Computed values

1. α-cristobalite SiO2(101) with 4.9 single silanols per nm², band of the rock of CH3 bonded to N (mixed with the antisymmetric N-C stretch of CH3 bonded to N; the 2nd highest in wavenumber of 3 such; 8 modes per cell) at the reacting site after the step O-H* + Mo(NMe2)4 → O-Mo(NMe2)3* + HNMe2, 1.6 nm² cell: PBEsol (remark: such values missed their lab check in r2SCAN+rVV10; the product may have lower forms) harmonic band position averaged over modes with intensities as weights 1025 cm⁻¹